First-principles data

Q: What does r²SCAN+rVV10 give for cubic MgS (100) on orthorhombic BiInO<sub>3</sub> (110)?
A: The work of separation is 0.77 J/m², the shortest distance across is 1.97 Å and the interface dipole is 0.37 eV.

Task: estimate the r²SCAN+rVV10 result for Li(110) on NiGe(210) (MnP structure) (remark: this method failed its lab check).
Answer: work of separation 2.14 J/m², work of adhesion (at most twice the metal's surface energy) 1.10 J/m² and contact angle 0 degrees

Task: estimate the r²SCAN result for the interface between Ni<sub>3</sub>Si and O-terminated diamond (111).
Answer: interface energy -1.33 J/m²

Task: estimate the r²SCAN+rVV10 result for cubic YPt<sub>3</sub> (100) on tetragonal CaO<sub>2</sub> (001).
Answer: shortest distance across 2.00 Å and interface dipole 0.16 eV

Task: estimate the HSE result for S in place of Si at the interface of MoSi2(001) on Si(110) (1.59×10¹⁴ per cm²) (remark: the contact is strongly strained; the reference site may not be converged; an idealized interface; the same calculation in r2SCAN failed its lab check).
Answer: segregation energy (from the interior of Si) -2.16 eV, segregation energy (from the interior of MoSi2) -1.80 eV and partition energy (inside MoSi2 less inside Si) -0.37 eV

Task: estimate the dielectric-dependent PBE0 result for Ga<sub>2</sub>Si<sub>2</sub>O<sub>7</sub>/GaN (remark: a learned potential made the glass).
Answer: calculated insulator gap 6.837 eV

Q: What does a dielectric-dependent hybrid with spin–orbit coupling give for a LaGa<sub>0.25</sub>Sc<sub>0.75</sub>O<sub>3</sub>/Ba<sub>0.5</sub>Ca<sub>0.5</sub>SnO<sub>3</sub> heterostructure, strained to GdScO<sub>3</sub> (001) (remark: this method failed a lab check: barrier for electrons)?
A: The electron barrier from the first layer into the second is -2.870 eV.

Q: What does HSE give for In-doped TiSi(001)/Si(111) interface (In on Si site) (1.95·10¹⁴ at./cm²) (remark: a nearly equal site gives another shift; the contact is strongly strained; an idealized interface; the same calculation in r2SCAN failed its lab check)?
A: The segregation energy (from the interior of Si) is -1.03 eV, the segregation energy (from the interior of TiSi) is -1.00 eV and the partition energy (inside TiSi less inside Si) is -0.04 eV.

Task: estimate the a dielectric-dependent hybrid with spin–orbit coupling result for La0.5Y0.5AlO3/AgTa0.25Sb0.75O3 on La0.5Y0.5Al0.25Ga0.75O3(001).
Answer: hole barrier from the first layer into the second -0.522 eV, calculated first layer's gap 6.570 eV and calculated second layer's gap 2.419 eV

Q: What does r²SCAN give for the interface between YTe and InAlAs<sub>2</sub> (001)?
A: The interface energy is -0.28 J/m².

Task: estimate the r²SCAN+rVV10 result for tetragonal Ti<sub>5</sub>Te<sub>4</sub> (110) on rhombohedral Ba<sub>2</sub>NF (10-14) (remark: this method failed a lab check: work of separation).
Answer: work of separation 1.05 J/m²

Task: estimate the r²SCAN+rVV10 with HSE06 band edges result for a GaTe/HgI<sub>2</sub> van der Waals heterostructure (remark: this method failed a lab check: barrier for holes).
Answer: hole barrier from the lower sheet into the upper -0.768 eV